1. orthorhombic K₈Ag₄InAl₃As₈ (space group P222): r2SCAN+rVV10 magnetic moment per atom 0.00 μ_B/atom
2. orthorhombic Zn₂InPS₂ (space group Cmc2₁): r2SCAN+rVV10 incompressibility 74 GPa
3. antiperovskite Mg₃BiN: r2SCAN+rVV10 enthalpy of formation -0.67 eV per atom
4. hexagonal Li₆BeO₄ (space group P6₃mc): r²SCAN volume 7.6 Å3/atom